Computed values

[rev-vdW-DF2] AlH2I adsorbed on Al/Co-terminated CoAl(110) (remark: some starts fell apart, so it may be short-lived): shortest bond from adsorbate Al to surface Co = 2.32 Å, shortest bond from adsorbate Al to surface Al = 2.79 Å, shortest bond from adsorbate H to surface Co = 1.53 Å, longest Al-H bond length within the adsorbate = 2.03 Å, Al-I bond length within the adsorbate = 2.47 Å
[rev-vdW-DF2] Al(acac) adsorbed on Co(0001), acac: acetylacetonate: shortest bond from adsorbate Al to surface Co = 2.34 Å, longest C-C bond length within the adsorbate = 1.49 Å, Al-O bond length within the adsorbate = 1.83 Å, C-O bond length within the adsorbate = 1.30 Å
[r²SCAN+rVV10] AlMeCl2 adsorbed on bare CoSi2(111), ending in a Si-Co-Si trilayer, coverage 0.91 per nm², intact (remark: at best metastable, as a reacted form is lower in r2SCAN+rVV10): shortest bond from adsorbate Al to surface Co = 2.40 Å, shortest bond from adsorbate Cl to surface Si = 2.31 Å, largest change in Al-Cl bond length on adsorption = 0.246 Å, largest change in Al-C bond length on adsorption = 0.021 Å, largest change in C-H bond length on adsorption = 0.003 Å